{"compound": "pyrochlore scandium disilicate", "system": "+2.25% shear, axes [001] and [110]", "method": "SCAN", "remark": "doubtful", "me* [m0]": 1.92}